{"compound": "zinc nickel fluoride (ZnNiF5)", "space_group": "P2_1/c, monoclinic", "method": "r2SCAN+U", "m_e* (DOS) [m_0]": 4.3, "300 K effective density of conduction-band states N_C [cm^-3]": 2.3e+20, "spacing of the two lowest conduction bands in the spin channel of the CBM [eV]": 0.14, "hole effective mass m_h* [m_0]": 11, "density-of-states mass m_d* for holes [m_0]": 10, "valence-band effective DOS at 300 K [cm^-3]": 8.4e+20}
{"compound": "PbMgCdF6", "space_group": "P-31c", "method": "r²SCAN", "m_e* (DOS) [m_0]": 0.68, "300 K effective density of conduction-band states N_C [cm^-3]": 1.4e+19, "gap to the next-higher conduction band [eV]": 0.76, "hole effective mass m_h* [m_0]": 1.4, "density-of-states mass m_d* for holes [m_0]": 2.2, "valence-band effective DOS at 300 K [cm^-3]": 8e+19}
{"compound": "K8H3Cl4F", "space_group": "R-3m, rhombohedral", "method": "r2SCAN+rVV10", "m_e* (DOS) [m_0]": 0.61, "300 K effective density of conduction-band states N_C [cm^-3]": 1.2e+19, "gap to the next-higher conduction band [eV]": 0.19, "hole effective mass m_h* [m_0]": 23, "density-of-states mass m_d* for holes [m_0]": 18, "valence-band effective DOS at 300 K [cm^-3]": 2e+21}
{"compound": "C18H16O5", "space_group": "P-1, triclinic", "method": "r2SCAN+rVV10", "m_e* (DOS) [m_0]": 13, "300 K effective density of conduction-band states N_C [cm^-3]": 1.1e+21, "gap to the next-higher conduction band [eV]": 0.05, "hole effective mass m_h* [m_0]": 8.1, "density-of-states mass m_d* for holes [m_0]": 11, "valence-band effective DOS at 300 K [cm^-3]": 9.1e+20}
{"compound": "CsMnCrC6N6", "space_group": "F-43m, cubic", "method": "r²SCAN", "m_e* (DOS) [m_0]": 11, "300 K effective density of conduction-band states N_C [cm^-3]": 8.6e+20, "spacing of the two lowest conduction bands in the spin channel of the CBM [eV]": 0.00, "energy of the opposite-spin conduction band minimum above the CBM [eV]": 1.71, "hole effective mass m_h* [m_0]": 11, "density-of-states mass m_d* for holes [m_0]": 17}
{"compound": "barium vanadium oxide (Ba8V7O22)", "space_group": "C2/m, monoclinic", "method": "r2SCAN+U", "m_e* (DOS) [m_0]": 5.6, "300 K effective density of conduction-band states N_C [cm^-3]": 3.3e+20, "spacing of the two lowest conduction bands in the spin channel of the CBM [eV]": 0.06, "energy of the opposite-spin conduction band minimum above the CBM [eV]": 0.42, "hole effective mass m_h* [m_0]": 2.4, "density-of-states mass m_d* for holes [m_0]": 5.8}
{"compound": "Al2Ga2Sb2O9", "space_group": "Pbam, orthorhombic", "method": "r²SCAN", "m_e* (DOS) [m_0]": 0.70, "300 K effective density of conduction-band states N_C [cm^-3]": 1.5e+19, "gap to the next-higher conduction band [eV]": 0.88, "hole effective mass m_h* [m_0]": 3.3, "density-of-states mass m_d* for holes [m_0]": 4.5, "valence-band effective DOS at 300 K [cm^-3]": 2.4e+20}
{"compound": "yttrium silver manganese chloride (YAgMnCl6)", "space_group": "P-31c, trigonal", "method": "r2SCAN+U+rVV10", "m_e* (DOS) [m_0]": 2.3, "300 K effective density of conduction-band states N_C [cm^-3]": 8.8e+19, "spacing of the two lowest conduction bands in the spin channel of the CBM [eV]": 0.25, "hole effective mass m_h* [m_0]": 2.7, "density-of-states mass m_d* for holes [m_0]": 3.3, "valence-band effective DOS at 300 K [cm^-3]": 1.5e+20}
{"compound": "NaCa2SbBr8", "space_group": "P2/m", "method": "r2SCAN+rVV10", "m_e* (DOS) [m_0]": 2.2, "300 K effective density of conduction-band states N_C [cm^-3]": 8.3e+19, "gap to the next-higher conduction band [eV]": 0.45, "hole effective mass m_h* [m_0]": 1.3, "density-of-states mass m_d* for holes [m_0]": 1.5, "valence-band effective DOS at 300 K [cm^-3]": 4.5e+19}
{"compound": "Nd2CaPo4", "space_group": "P2/m, monoclinic", "method": "r2SCAN+rVV10", "m_e* (DOS) [m_0]": 0.52, "300 K effective density of conduction-band states N_C [cm^-3]": 9.5e+18, "gap to the next-higher conduction band [eV]": 0.05, "hole effective mass m_h* [m_0]": 0.48, "density-of-states mass m_d* for holes [m_0]": 0.63, "valence-band effective DOS at 300 K [cm^-3]": 1.3e+19}
{"compound": "MnSiF6", "space_group": "R-3", "method": "r2SCAN+U", "m_e* (DOS) [m_0]": 0.59, "300 K effective density of conduction-band states N_C [cm^-3]": 1.1e+19, "spacing of the two lowest conduction bands in the spin channel of the CBM [eV]": 0.42, "spacing between the uppermost valence band and the next one of like spin [eV]": 0.00}
{"compound": "Cd2PCl2", "space_group": "P2_1/c, monoclinic", "method": "r²SCAN", "m_e* (DOS) [m_0]": 1.0, "300 K effective density of conduction-band states N_C [cm^-3]": 2.6e+19, "gap to the next-higher conduction band [eV]": 0.09, "hole effective mass m_h* [m_0]": 0.58, "density-of-states mass m_d* for holes [m_0]": 1.2, "valence-band effective DOS at 300 K [cm^-3]": 3.4e+19}
{"compound": "lithium cerium bismuth sulfide (Li2CeBiS4)", "space_group": "P2/m, monoclinic", "method": "r²SCAN", "m_e* (DOS) [m_0]": 1.4, "300 K effective density of conduction-band states N_C [cm^-3]": 4.2e+19, "spacing of the two lowest conduction bands in the spin channel of the CBM [eV]": 0.24, "energy of the opposite-spin conduction band minimum above the CBM [eV]": 0.01, "hole effective mass m_h* [m_0]": 41, "density-of-states mass m_d* for holes [m_0]": 15}
{"compound": "sodium palladium fluoride (Na2PdF5)", "space_group": "C2/m, monoclinic", "method": "r²SCAN", "m_e* (DOS) [m_0]": 6.9, "300 K effective density of conduction-band states N_C [cm^-3]": 4.6e+20, "spacing of the two lowest conduction bands in the spin channel of the CBM [eV]": 0.11, "hole effective mass m_h* [m_0]": 0.58, "density-of-states mass m_d* for holes [m_0]": 5.0, "valence-band effective DOS at 300 K [cm^-3]": 2.8e+20}
{"compound": "Li3NiB2O6", "space_group": "P-1, triclinic", "method": "r2SCAN+U", "m_e* (DOS) [m_0]": 23, "300 K effective density of conduction-band states N_C [cm^-3]": 2.7e+21, "spacing of the two lowest conduction bands in the spin channel of the CBM [eV]": 0.00, "hole effective mass m_h* [m_0]": 20, "density-of-states mass m_d* for holes [m_0]": 13, "valence-band effective DOS at 300 K [cm^-3]": 1.2e+21}
{"compound": "rubidium potassium lutetium iodide (Rb2KLuI6)", "space_group": "Fm-3m, cubic", "method": "r2SCAN+rVV10", "m_e* (DOS) [m_0]": 4.8, "300 K effective density of conduction-band states N_C [cm^-3]": 2.7e+20, "gap to the next-higher conduction band [eV]": 0.00, "hole effective mass m_h* [m_0]": 1.5, "density-of-states mass m_d* for holes [m_0]": 6.1, "valence-band effective DOS at 300 K [cm^-3]": 3.8e+20}